r2SCAN meta-GGA gives W3CrP8 in Cm, #8 a plasma energy of 1.34 eV, an RMS Fermi velocity of 2.45 ×10⁵ m/s, a ρλ of 73.1 ×10⁻¹⁶ Ω m², a lowest plasma frequency ωp of 1.11 eV, a Drude plasma energy (maximum over directions) of 1.66 eV and a product of bulk resistivity and mean free path (ρ0λ) along the optimal axis of 50.9 ×10⁻¹⁶ Ω m².

r²SCAN + SOC gives C14H20O3 in P-1, #2 a spin splitting of the valence band of 0.00 meV, a k-linear spin-splitting coefficient of the valence band of 0.00 eV Å, a spin splitting of the conduction band of 0.00 meV and a spin-splitting strength α in the conduction band of 0.00 eV Å.

r²SCAN+rVV10 predicts that Ag3Cl5F in P-1, #2 has an energy above the convex hull of 44 meV/atom, a cohesive energy (E_coh) of 2.54 eV atom⁻¹ and a calculated density of 4.16 g/cm³.

r2SCAN meta-GGA predicts that PdPt2Al2 in P4/mbm, #127 has a 4d orbital population per Pd atom (occupied states) of 9.4, a mean energy of the filled palladium 4d states measured from the Fermi level of -2.44 eV, a 5d orbital population per Pt atom (occupied states) of 9.1, a mean energy of the filled platinum 5d states measured from the Fermi level of -4.17 eV, a 3p orbital population per Al atom (occupied states) of 2.2 and a mean energy of the filled aluminum 3p states measured from the Fermi level of -4.60 eV.

r2SCAN meta-GGA gives YMgInAl in Pmmm, #47 a nearest-neighbour Mg–In distance of 3.14 Å and a nearest-neighbour Y–Al distance of 3.14 Å.

r²SCAN+rVV10 gives C11H14ClN3O3S in P-1, #2 a 2p orbital population per N atom (occupied states) of 3.3, an occupied N 2p band centre relative to the VBM of -6.09 eV, a 3p orbital population per S atom (occupied states) of 3.7, an occupied S 3p band centre relative to the VBM of -3.62 eV, a 3p orbital population per Cl atom (occupied states) of 5.7 and an occupied Cl 3p band centre relative to the VBM of -1.43 eV.

r2SCAN meta-GGA predicts that HfVB4 in Immm, #71 has an ε2 at 3 eV excluding the intraband (Drude) term of 14 and an ε2 at 5 eV excluding the intraband (Drude) term of 11.

r2SCAN meta-GGA gives Mg3ZrRh2 in Amm2, #38 a 4d orbital population per Zr atom (occupied states) of 3.3, a mean energy of the filled zirconium 4d states measured from the Fermi level of -2.53 eV, a 4d orbital population per Rh atom (occupied states) of 8.6 and a mean energy of the filled rhodium 4d states measured from the Fermi level of -2.90 eV.